When the ordered GaSb$_{0.2}$As$_{0.8}$ (10$\bar{3}$) surface [P2$_1$, no. 4] is calculated with r2SCAN+rVV10, the surface energy is 0.70 J/m2. When O$_6$SiTeZn [P4$_2$nm, no. 102] is calculated with r²SCAN, the magnetic moment is 0.00 μB/atom. When PaPd6Sn [#225] is calculated with r²SCAN, the formation energy is -0.62 eV/atom. We ran r2SCAN+rVV10 on an interstitial H atom (H$_{i}$) in TaTe$_4$ (tantalum tetratelluride) [P4/mcc, no. 124] and found that its binding energy of one added H atom is -0.20 eV and its volume that one added H atom takes up is 13.1 Å³. We ran r²SCAN on Au$_2$LaPd$_3$ [P6/mmm, no. 191] and found that its shear modulus is 49 GPa and its Young's modulus is 132 GPa. We ran r2SCAN+rVV10 on F$_{15}$Ge$_5$NbO [P1, no. 1] and found that its formation energy is -2.56 eV/atom. We ran HSE06 on CuHf$_3$In$_2$Pt$_2$Sb [I$\bar{4}$m2, no. 119] and found that its calculated least direct gap is 0.68 eV and its calculated band gap with spin-orbit coupling is 0.42 eV. When AlCa$_2$O$_6$Ta [R3, no. 146] is calculated with r²SCAN, the formation energy is -3.28 eV/atom. We ran derived from HSE06, and from the study of a defect (r2SCAN+rVV10, against HSE06's band edges, with one trapped carrier's self-interaction removed) on a Li-on-Zn substitution (Li$_{Zn}$) in K$_3$NaO$_{14}$Zn$_{12}$ [Pm, no. 6] and found that its distance of the dopant's acceptor level from the nearer band edge is 1.16 eV. When CoFe$_6$Mn [R$\bar{3}$m, no. 166] is calculated with r²SCAN, the shear modulus is 91 GPa and the Young's modulus is 231 GPa. We ran HSE06 on Hf7ZrO16 [P1] and found that its calculated band gap is 5.91 eV. When Cu2V4O11 [C2/m] is calculated with r2SCAN+U, the density is 4.24 g/cm³ and the energy above competing phases is 25 meV/atom. When Al$_2$FeLi$_3$O$_6$ [P4$_3$2$_1$2, no. 96] is calculated with r2SCAN+U (remark: the magnetic order is undecided), the magnetic moment is 0.42 μB/atom. When Au$_2$Cs$_2$Pd [Immm, no. 71] is calculated with r2SCAN+rVV10, the magnetic moment is 0.00 μB/atom. When CdCsLiSe$_2$ [I$\bar{4}$m2, no. 119] is calculated with HSE06, the calculated band gap is 2.67 eV. When the (01-15) surface of SrLaScSiO6 [R3] is calculated with r²SCAN, the surface energy is 1.18 J/m2. We ran r²SCAN on the CoGe$_2$Y (111) surface [Cmcm, no. 63] (NM calculation) and found that its surface energy is 1.32 J/m2. When the Cr$_3$Fe$_2$O$_{12}$ (001) surface [C2/c, no. 15] is calculated with r2SCAN+U+rVV10, the surface energy is 0.28 J/m2. When KSnP [P63mc] is calculated with r²SCAN, the density is 3.53 g/cm³, the energy above competing phases is -45 meV/atom and the cohesive energy is 2.96 eV/atom. We ran HSE06 on AlInLa$_2$O$_6$ [P2$_1$/c, no. 14] and found that its calculated band gap is 5.72 eV. When N$_3$OSc$_4$ [Pm$\bar{3}$m, no. 221] is calculated with r²SCAN, the formation energy is -2.50 eV/atom. When the HfRe (110) surface [Fd$\bar{3}$m, no. 227] is calculated with PBEsol, the surface energy is 2.35 J/m2. When stannite-type CZSiS is calculated with r²SCAN, the magnetic moment is 0.00 μB/atom. When As$_6$HgK$_2$O$_{15}$ [P3, no. 143] is calculated with r2SCAN+rVV10, the magnetic moment is 0.00 μB/atom.